Simulation summary

| formula | space group | system | functional | lowest q = 0 optical phonon wavenumber at the r2SCAN+U level (negative for an unstable mode) [1/cm] | r2SCAN+U wavenumber of the highest optical mode at Γ excluding the non-analytical term [1/cm] | lowest phonon frequency at cell-doubling wave vectors (r2SCAN+U, negative if imaginary) [1/cm] | lowest phonon frequency ω_min in r2SCAN+U (negative if imaginary, otherwise set to 0) [1/cm] | maximum phonon frequency (r2SCAN+U) [1/cm] | average vibrational frequency from r2SCAN with a Hubbard U correction [1/cm] |
|---|---|---|---|---|---|---|---|---|---|
| Ni3MnO4 | No. 65 | - | harmonic phonons (r²SCAN+U, with PBEsol+U's Born charges) | 168 | 546 | 122 | 0 | 560 | 310 |
| LiCo2O4 | No. 10 | element: Li | harmonic phonons (r²SCAN+U, with PBEsol+U's Born charges) | 155 | 639 | 48 | 0 | 703 | 433 |
| Li3UO4 | I4/mmm | - | harmonic phonons (r²SCAN+U, with PBE+U's Born charges) | 165 | 602 | 62 | 0 | 774 | 315 |
| Li2Co3O6 | No. 12 | element: Li | harmonic phonons (r²SCAN+U, with PBEsol+U's Born charges) | 213 | 628 | 64 | 0 | 684 | 431 |
| LiNi2CrO4 | No. 139 | - | harmonic phonons (r²SCAN+U, with PBEsol+U's Born charges) | 213 | 514 | 136 | 0 | 656 | 364 |
| Li4UO5 | No. 87 | - | r²SCAN+U, harmonic | 179 | 719 | 78 | 0 | 770 | 336 |
| NaVO2 | R-3m | - | harmonic phonons (r²SCAN+U, with PBEsol+U's Born charges) | 192 | 570 | 94 | 0 | 679 | 345 |
| Fe2OF3 | No. 38 | - | harmonic phonons (r²SCAN+U, with PBEsol+U's Born charges) | 75 | 662 | 82 | 0 | 695 | 295 |